DFT results

formula, space group, method, elastic constant (C11) [GPa], elastic constant (C12) [GPa], elastic constant (C13) [GPa], elastic constant (C22) [GPa], elastic constant (C23) [GPa], elastic constant (C33) [GPa]
C₁₃H₉N₃O₂, P2₁, r²SCAN+rVV10, 26.8, 10.0, 8.1, 16.1, 8.7, 21.1
Zn₂CuY₂, C2/m, r2SCAN meta-GGA, 90.7, 60.5, 51.5, 119, 54.6, 111